Calculated properties

β-SiC, Ni replacing Si, q = -1, 3 unpaired spins, without phonon-carrier scattering
functional: PBEsol (partly with r²SCAN force constants) + T-matrix and Boltzmann transport
remark: the same calculation in r2SCAN missed its lab check on dopants that give free carriers; the defect's scattering is probably a little low; leaves out scattering by the defect's spin or reorientation; may not be converged in the phonon mesh; from a small supercell, whose images affect the defect strongly
defect concentration nd that lowers κL by 10% at room temperature: 3.9e+18 cm⁻³
defect concentration nd that lowers κL by 50% at room temperature: 8.8e+19 cm⁻³

cubic BAs, C replacing B, charge state +1, free-carrier scattering neglected
functional: r²SCAN + T-matrix and Boltzmann transport
remark: this method missed its lab check on dopants that give free carriers
defect concentration nd that lowers κL by 10% at room temperature: 8.1e+18 cm⁻³
defect concentration nd that lowers κL by 50% at room temperature: 8.8e+19 cm⁻³

corundum (Al2O3), Sn replacing Al, +1 charge state, excluding phonon scattering by free carriers, isotropic average
functional: r²SCAN + T-matrix and Boltzmann transport
remark: this method missed its lab check on dopants that give free carriers; the defect's scattering is probably a little low
defect concentration nd that lowers κL by 10% at room temperature: 2.4e+19 cm⁻³
defect concentration nd that lowers κL by 50% at room temperature: 4.4e+20 cm⁻³

C [Fd-3m, #227], substitutional N, charge state q = 0, spin S = 1/2
functional: r²SCAN + T-matrix and Boltzmann transport
remark: this method missed its lab check; leaves out scattering by the defect's spin or reorientation
defect concentration nd that lowers κL by 10% at room temperature: 5.6e+18 cm⁻³
defect concentration nd that lowers κL by 50% at room temperature: 8.4e+19 cm⁻³

GaInZnO4 [R3m, #160], Er replacing In, ordered model, q = 0, orientational average
functional: PBEsol (partly with r²SCAN force constants) + T-matrix and Boltzmann transport
remark: the same calculation in r2SCAN missed its lab check; the real, disordered material conducts heat much less well
defect concentration nd that lowers κL by 10% at room temperature: 1.1e+20 cm⁻³